Task: estimate the PBEsol ΔSCF on r2SCAN+rVV10 geometries result for a C atom (in a molecule with no bond to the surface; bonded to 4 C) of intact adsorbed tBuCOOH on a-SiO2 functionalized with OH at 4.1 groups/nm² (surface concentration Γ = 0.69 nm⁻²) (remark: its lab check passed, but had no case like this; one small patch, and a learned potential made the glass; the surface is metastable, as it has a lower form).
Answer: C 1s binding energy (referenced to the vacuum level of the adsorbate-free surface, calibrated to one measured line) 291.03 eV